DFT results

WMnMg2O6 in R3, start: HSE06
functional: DFT (HSE06)
HSE06 starting-point band gap for G0W0: 3.17 eV